Computed values

Compound & Space group & Case & Functional & Remark & Heat of formation [eV atom⁻¹] & experimental value \\
\hline
monoclinic ZrLi$_{2}$O$_{3}$ & - & - & SevenNet-0 (machine-learned potential) & - & -2.71 & formation enthalpy -1762.3 kJ/mol (298 K) \\
AuPd & R$\bar{3}$m, no. 166 & - & PBE & - & -0.06 & - \\
NbSSe & R3m, no. 160 & isolated sheet, layer count 1 & PBE & doubtful: it includes the strain energy of another functional's geometry & -0.94 & - \\
MoWO$_{6}$ & Pm, no. 6 & isolated sheet, layer count 1 & rev-vdW-DF2 & - & -2.12 & - \\
GaIn$_{4}$P$_{5}$ & Imm2, no. 44 & - & PBEsol+D3(BJ) & doubtful: it includes the strain energy of another functional's geometry & -0.19 & - \\
PtPdGeSi & Pmn2$_{1}$, no. 31 & - & r2SCAN & doubtful: it includes the strain energy of another functional's geometry & -0.53 & - \\
rock-salt ZrN & Fm$\bar{3}$m, no. 225 & - & optB88-vdW & doubtful: it includes the strain energy of another functional's geometry & -2.19 & formation enthalpy -87 kcal/mol (298 K) \\
AlIn$_{2}$As$_{2}$Sb & Imm2, no. 44 & - & SCAN & doubtful: it includes the strain energy of another functional's geometry & -0.30 & - \\
YNaS$_{2}$ & R$\bar{3}$m, no. 166 & - & PET-OMat-S (machine-learned potential) & - & -1.87 & - \\
Cu$_{2}$Ni & Immm, no. 71 & - & vdW-DF-cx & doubtful: it includes the strain energy of another functional's geometry & 0.03 & - \\
MgZn4SeTe4 & Imm2 & - & PET-OMat-S (machine-learned potential) & - & -0.58 & - \\
Cd₄SSeTe₂ & Cm, no. 8 & - & PBE & doubtful: it includes the strain energy of another functional's geometry & -0.52 & - \\
Mo$_{2}$NbTaAs$_{8}$ & Cm, no. 8 & - & SCAN & doubtful: it includes the strain energy of another functional's geometry & -0.40 & - \\
W4S3Te5 & Pm & - & r2SCAN+D3(BJ) & - & -0.33 & - \\
AlInO$_{3}$ & R3c, no. 161 & - & PBEsol & doubtful: it includes the strain energy of another functional's geometry & -2.36 & - \\
NiCoTi$_{2}$Si$_{2}$ & Pmn2$_{1}$, no. 31 & - & PBEsol & doubtful: it includes the strain energy of another functional's geometry & -0.88 & - \\
MoTaCN & P$\bar{6}$m2, no. 187 & - & PBEsol & - & -0.40 & - \\
α-cristobalite SiO$_{2}$ & - & - & PBE & - & -2.59 & formation enthalpy -909.5 kJ/mol (α-cristobalite, 298 K) \\
MoWS$_{4}$ & Cm, no. 8 & isolated sheet, layer count 1 & LAK & doubtful: it includes the strain energy of another functional's geometry & -0.89 & - \\
CdZn3Se2Te2 & Cmm2 & - & r2SCAN & - & -0.66 & - \\
TaCrO$_{4}$ & I4$_{1}$md, no. 109 & - & PBE & doubtful: it includes the strain energy of another functional's geometry & -2.59 & - \\
InTe & I4/mcm, no. 140 & - & SevenNet-0 (machine-learned potential) & - & -0.32 & formation enthalpy -17.2 kcal/mol (298 K) \\
orthorhombic GeSe & - & isolated sheet, layer count 1 & PET-OMAD-S (machine-learned potential) & doubtful: it includes the strain energy of another functional's geometry & -0.17 & - \\
Pb2SiGeSn2 & P3m1 & - & PBEsol & - & 0.25 & - \\
GeSn$_{2}$N$_{4}$ & R3m, no. 160 & - & PBE & - & 0.27 & - \\
VW$_{3}$S$_{8}$ & Pmm2, no. 25 & - & PET-OMAD-S (machine-learned potential) & doubtful: it includes the strain energy of another functional's geometry & -0.94 & - \\
MgGeAs$_{2}$ & I$\bar{4}$2d, no. 122 & - & PBE & - & -0.27 & - \\
WRbN$_{2}$F & P4/mmm, no. 123 & - & r2SCAN & - & -0.89 & - \\
Sn$_{2}$Ag$_{2}$Sr & I4/mmm, no. 139 & - & PBE & - & -0.36 & - \\
AgIn$_{3}$ & I4/mmm, no. 139 & - & PBE & - & 0.04 & - \\
AlB$_{5}$N$_{6}$ & Cm, no. 8 & isolated sheet, layer count 1 & r2SCAN+rVV10 & doubtful: it includes the strain energy of another functional's geometry & -1.21 & - \\
Ru$_{2}$PAs & Pmc2$_{1}$, no. 26 & - & vdW-DF-cx & doubtful: it includes the strain energy of another functional's geometry & -0.34 & - \\